Computed values

[PBE+D3(BJ)-ATM+SOC] trigonal HgTe (mercury telluride) (P3_221) (remark: doubtful): conduction-band effective mass = 0.50 m0 [measured: HgTe (zincblende): electron mass 0.03 m_e (density-of-states)]
[r²SCAN+D3(BJ)] rhombohedral GaP (gallium phosphide) (R-3m), at 8 GPa: conduction-band effective mass = 0.28 m0 [measured: GaP (F-43m): electron mass 0.25 m_e (n-type, cyclotron mass, B along [100], pulsed-field cyclotron resonance)]
[WC] monoclinic In2GeSnO7 (Cm): conduction-band effective mass = 0.20 m0
[DFT (PBEsol)] CuSbOS (R3m): conduction-band effective mass = 0.57 m0
[r²SCAN+D4] rhombohedral LiSbO3 (lithium antimonate) (R-3): conduction-band effective mass = 0.45 m0
[DFT (PBE)] orthorhombic ordered Sn0.5Si0.5O2 (C222_1): conduction-band effective mass = 0.57 m0
[GFN1-xTB (tight binding)] triclinic ordered Zr0.25Ti0.75O2 (P1), under biaxial strain of -0.5% in the (001) plane (remark: doubtful: it relaxed to a cell whose proportions differ from the given one's by over 8%): conduction-band effective mass = 1.80 m0
[rev-vdW-DF2] WMoO6, sheet: conduction-band effective mass = 0.48 m0